formula & symmetry & method & remark & net magnetization [μB per atom] \\
\hline
barium lead chromium oxide BaPbCr$_{2}$O$_{5}$ & P$\bar{1}$, #2 & r2SCAN+U & - & 0.00 \\
zirconium silicide ZrSi$_{6}$ & Cmcm, #63 & r²SCAN & - & 0.00 \\
sodium zinc germanide Na$_{2}$ZnGe & P6$_{3}$/mmc, #194 & r²SCAN & - & 0.00 \\
scandium hafnium boride ScHf$_{2}$B$_{2}$ & P4/mbm, #127 & r²SCAN & - & 0.00 \\
VO$_{5}$P & P4/n, #85 & r2SCAN+rVV10 & - & 0.00 \\
NaAgCuAuS2 & I-4m2 & HSE & - & 0.00 \\
zinc tin tungsten oxide ZnSnWO$_{6}$ & Pbcn, #60 & r2SCANh & - & 0.00 \\
indium hafnium oxide In$_{2}$HfO$_{5}$ & P2$_{1}$/c, #14 & r²SCAN & - & 0.00 \\
SrMoO2 & P4/mmm & r2SCAN+U & - & 0.00 \\
MgSiO$_{3}$ & Fmmm, #69 & r²SCAN & - & 0.00 \\
MnP-type WP & Pnma & r2SCAN+rVV10 & - & 0.00 \\
nickel titanium telluride NiTi$_{2}$Te$_{5}$ & P$\bar{3}$m1, #164 & r2SCAN+rVV10 & - & 0.00 \\
CoB & Pnma & r²SCAN & - & 0.00 \\
Y$_{4}$CN$_{2}$ & R$\bar{3}$m, #166 & r2SCAN+rVV10 & - & 0.00 \\
VScAsSe$_{2}$ & P1, #1 & r2SCAN+rVV10 & the magnetic order is undecided & 0.07 \\
FeMoO4 & I41md & HSE & - & 0.00 \\
Ta2O3 & P4/m & r2SCAN+rVV10 & - & 0.00 \\
Ni$_{2}$Si$_{3}$P & Pn$\bar{3}$m, #224 & r²SCAN & - & 0.00 \\
hafnium oxide Hf$_{3}$O$_{5}$ & C2/m, #12 & r²SCAN & - & 0.00 \\
sodium manganese nitride NaMn$_{4}$N$_{4}$ & I4/m, #87 & r²SCAN & - & 0.00 \\
Cr-Ga compound Cr$_{2}$Ga & P$\bar{3}$m1, #164 & r2SCAN+rVV10 & - & 0.00 \\
Mn-Ru compound Mn$_{3}$Ru & P4/mmm, #123 & r²SCAN & - & 1.03 \\
SrCu2Ni2F12 & Pn-3 & r2SCAN+U & - & 0.00 \\
indium niobium oxide InNb$_{2}$O$_{6}$ & C2/m, #12 & r²SCAN & - & 0.00 \\